## NbCuTe2 in P21/m, (010) surface, 7.5 Å film
SCAN+rVV10 results
ionization potential: 4.70 eV

## Na3Ba3As2Bi, (10-10) film, slab thickness of about 7 Å, indexed in the ordered cell, Ba atoms nearest the surface replaced with Sr
r²SCAN results
ionization potential: 2.67 eV

## tetragonal Cd2SeTe(1 0 0) in #129, t_film = 4.2 Å
r2SCAN+D4 results
ionization potential: 4.95 eV

## trigonal Cd2ZnS2Te(11-20) in #156, t_film = 4.1 Å
DFT-LDA results
ionization potential: 5.95 eV

## orthorhombic MgCd2S3(0 1 0) in #36, t_film = 10.6 Å
optPBE-vdW results
ionization potential: 6.28 eV

## hexagonal Ba2AuCuAs2(11-20) in #187, t_film = 8.8 Å
SG4 results
ionization potential: 3.17 eV

## MgTe in P42/mnm, (100) surface, 15.5 Å film
r²SCAN results
ionization potential: 6.36 eV

## InSnTe in R-3m, sheet, 2 layers
DFT-LDA results
ionization potential: 4.98 eV

## orthorhombic SrMg2CrN4(1 1 0) in #31, t_film = 8.8 Å
GGA-PBEsol results
ionization potential: 2.92 eV

## orthorhombic GeSbTe in #52, sheet, 1 monolayer
HISS results
ionization potential: 5.71 eV

## WSTe, sheet
GGA-PBEsol results
ionization potential: 5.00 eV

## Hg3STe2 in Imm2, (100) surface, 8.9 Å film
GGA-PBEsol results
ionization potential: 5.10 eV